| compound | symmetry | system | functional | remark | result |
|---|---|---|---|---|---|
| platinum dialuminide | Fm-3m, No. 225 | potassium diffusion via vacancies, Al-site substitutional–vacancy pair, vacancy also on the Al site | r2SCAN | not checked against measurements; activation energies built on it missed their lab check | migration barrier in all three dimensions 1.72 eV |
| diffusion of the interstitial F along the (114)[1-10] symmetric tilt grain boundary in C11b WSi2 | - | - | PBEsol | not checked against measurements; some host atoms leave their sites in the lowest form | Em along [1-10] 1.58 eV; Em along [22-1] 1.59 eV; excess migration barrier over bulk for the easiest direction 1.29 eV; migration barrier in the easiest direction minus the bulk's, plus the segregation energy -2.01 eV |
| titanium disilicide | Cmcm, No. 63 | molybdenum diffusion via vacancies, on the Ti site, paired with a V_Ti, axes a < c < b | optB86b-vdW on r2SCAN geometries | not checked against measurements; activation energies built on it missed their lab check | Em along [001] 5.16 eV; in-plane (010) migration barrier, upper bound 5.28 eV; upper bound on the barrier to 3D long-range migration, Em 6.74 eV; highest transition-state energy among the impurity hops, referenced to the ground-state impurity–vacancy complex 5.16 eV |
| titanium nitride | Fm-3m, No. 225 | rhodium diffusion via vacancies, Ti-site substitutional–vacancy pair, vacancy also on the Ti site | RPBE on r2SCAN geometries | not checked against measurements; activation energies built on it missed their lab check | migration barrier in all three dimensions 2.57 eV; highest transition-state energy among the impurity hops, referenced to the ground-state impurity–vacancy complex 1.08 eV |
| diffusion of the pair of substitutional Cl and a vacancy on Si sites along the coincidence interface of C54 TiSi2(001) with Si-terminated 3C-SiC(111) | - | SiC strained 1.6% and 1% to fit a 3:7 ratio of surface cells at 10.7° rotation, in the setting with a shortest and c longest | PBEsol | the same calculation in r2SCAN missed its lab check; an idealized interface | Em along [110] 2.94 eV; migration activation energy in-plane, at right angles to [110] 2.94 eV; excess migration barrier over bulk for the easiest direction 1.75 eV; migration barrier in the easiest direction minus the bulk's, plus the segregation energy -1.08 eV |
| diniobium nitride | P-31m, No. 162 | diffusion of interstitial titanium | PBEsol on r2SCAN geometries | not checked against measurements | barrier to migration parallel to the (001) plane 0.63 eV; migration barrier in all three dimensions 0.69 eV; highest saddle-point energy along the Ti diffusion path relative to bulk Ti 6.59 eV |
| V2N | P-31m | Rh migration by the vacancy mechanism, on V's site, paired with a vacancy of V | RPBE on r2SCAN geometries | not checked against measurements; activation energies built on it missed their lab check | barrier to migration parallel to the (001) plane 2.61 eV; upper bound on the barrier to 3D long-range migration, Em 2.69 eV; highest transition-state energy among the impurity hops, referenced to the ground-state impurity–vacancy complex 1.77 eV |
| Ni3Si | Pm-3m | Pt migration by the interstitial mechanism | optB86b-vdW on r2SCAN geometries | not checked against measurements | migration barrier in all three dimensions 1.37 eV; highest saddle-point energy along the Pt diffusion path relative to bulk Pt 4.68 eV |
| WC | P-6m2 | Bi migration by the vacancy mechanism, on W's site, paired with a vacancy of W | PBEsol on r2SCAN geometries | not checked against measurements; activation energies built on it missed their lab check | barrier to migration parallel to the (001) plane 4.76 eV; upper bound on the barrier to 3D long-range migration, Em 4.91 eV; highest transition-state energy among the impurity hops, referenced to the ground-state impurity–vacancy complex 1.49 eV |
| zinc blende gallium arsenide | - | diffusion of interstitial helium, path: the lowest for long-range travel, charge 0 | PBEsol | - | diffusion energy barrier 0.61 eV |
| copper dialuminide | I4/mcm, No. 140 | yttrium diffusion via vacancies, Al-site substitutional–vacancy pair, vacancy also on the Al site | RPBE on r2SCAN geometries | not checked against measurements; an upper bound; activation energies built on it missed their lab check | barrier to migration parallel to the (110) plane 1.97 eV; upper bound on the barrier to 3D long-range migration, Em 2.31 eV; highest transition-state energy among the impurity hops, referenced to the ground-state impurity–vacancy complex 1.70 eV |
| ZrSi2 | Cmcm | V migration by the vacancy mechanism, on Zr's site, paired with a vacancy of Zr, axes c < a < b | RPBE on r2SCAN geometries | not checked against measurements; an upper bound; activation energies built on it missed their lab check | Em along [100] 4.33 eV; in-plane (010) migration barrier, upper bound 4.44 eV; upper bound on the barrier to 3D long-range migration, Em 5.43 eV; highest transition-state energy among the impurity hops, referenced to the ground-state impurity–vacancy complex 3.64 eV |